According to DFT (r2SCAN), MgRu2O6 (space group P321) (at 300 K) has a lattice thermal conductivity of 18 W/(m K), an isotopically pure lattice thermal conductivity of 19 W/(m K), a lattice thermal conductivity in 100 nm grains of 8.8 W/(m K), a lattice thermal diffusivity of 6.0 mm²/s, an isochoric heat capacity of 2.99 MJ/(m³ K) and a heat capacity weighted anharmonic linewidth percent of frequency of 0.95.

According to r2SCAN+U, NiGeF6 (space group R-3) has a mean on site force constant (Ni) of 220 N/m, a mean on site force constant (Ge) of 591 N/m and a mean on site force constant (F) of 170 N/m.

According to DFT (r2SCAN), monoclinic F6GeTe2Zn3 (space group C2) (remark: without LO-TO splitting) has a highest zone-center phonon of 640 cm⁻¹.

At the DFT (r2SCAN) level, tetragonal GaNi2Sc3 (space group P4/mmm) shows a plasma energy of 5.0 eV, a root mean square Fermi speed of 0.51 ×10⁶ m/s, a states of both spins at Fermi level of 0.60 per eV per atom, an electron phonon coupling lambda of 0.42, a transport electron phonon coupling of 0.49 and a phonon energy below which half of the transport coupling lies of 10 meV.

At the r2SCAN+U and HSE06 level, Ca2Mn2O7 (space group P-1) shows a static dielectric constant of 12.8.

At the DFT (r2SCAN) level, orthorhombic antiperovskite Ca3NP shows a rms displacement at 298 K (N, a) of 0.082 Å, a rms displacement at 298 K (N, b) of 0.080 Å and a rms displacement at 298 K (N, c) of 0.083 Å.

According to r2SCAN+U, tetragonal BaCoO5Sr2 (space group I4/mcm) has an energy above hull of 0.0 meV/atom and a density of 5.42 g/cm³.

At the DFT (r2SCAN) level, marcasite-type osmium ditelluride (for T = 300 K) shows a lattice thermal conductivity of 30 W/(m K), an isotopically pure lattice thermal conductivity of 34 W/(m K), a lattice thermal conductivity in 100 nm grains of 15 W/(m K), a lattice thermal diffusivity of 18 mm²/s, an isochoric heat capacity of 1.69 MJ/(m³ K) and a heat capacity weighted anharmonic linewidth percent of frequency of 0.15.